Q: What does r2SCAN+rVV10 give for tetragonal ErUPt6 (P4/mmm, No. 123)?
A: The density is 19.14 g/cm³, the energy above competing phases is -7 meV/atom and the states at Fermi level is 0.54 per eV per atom.

Task: estimate the r2SCAN result for protoenstatite (MgSiO3).
Answer: density 3.10 g/cm³, energy above competing phases 6 meV/atom and cohesive energy 6.04 eV/atom
In experiments on it, the density is 3.1 g/cm³ (protoenstatite, theoretical (X-ray) density).

Q: What does r2SCAN give for tetragonal La4Cu2F (I4/mmm, No. 139)?
A: The density is 6.31 g/cm³, the energy above competing phases is 124 meV/atom, the cohesive energy is 4.32 eV/atom and the states at Fermi level is 0.55 per eV per atom.

Q: What does r2SCAN+U give for orthorhombic LiTiO(PO4) (Pnma, No. 62)?
A: The density is 3.22 g/cm³ and the energy above competing phases is -9 meV/atom.

Q: What does r2SCAN give for TlBS3 (P21/c)?
A: The density is 4.68 g/cm³, the energy above competing phases is 8 meV/atom and the cohesive energy is 3.88 eV/atom.

Q: What does r2SCAN give for rhombohedral MgGe(BO3)2 (R-3, No. 148)?
A: The density is 4.10 g/cm³, the energy above competing phases is -3 meV/atom and the cohesive energy is 5.98 eV/atom.

Task: estimate the r2SCAN result for elpasolite K2LiInF6.
Answer: density 3.77 g/cm³, energy above competing phases -11 meV/atom and cohesive energy 4.13 eV/atom

Task: estimate the r2SCAN result for orthorhombic AgAsO2 (Pna21, No. 33).
Answer: density 5.92 g/cm³, energy above competing phases 73 meV/atom and cohesive energy 3.72 eV/atom

Q: What does r2SCAN give for orthorhombic MoIr2 (Pnma, No. 62)?
A: The density is 18.30 g/cm³, the energy above competing phases is -8 meV/atom, the cohesive energy is 6.99 eV/atom and the states at Fermi level is 0.39 per eV per atom.

Q: What does r2SCAN give for Sc3SiTe2 (R-3m)?
A: The density is 4.82 g/cm³, the energy above competing phases is 10 meV/atom, the cohesive energy is 4.74 eV/atom and the states at Fermi level is 0.52 per eV per atom.

Task: estimate the r2SCAN+rVV10 result for tetragonal Dy2Ti2O5S2 (I4/mmm, No. 139).
Answer: density 5.81 g/cm³ and energy above competing phases -29 meV/atom

Q: What does r2SCAN give for tetragonal BaGdCuO2(BO3) (P4bm, No. 100)?
A: The density is 6.70 g/cm³, the energy above competing phases is -3 meV/atom and the cohesive energy is 6.09 eV/atom.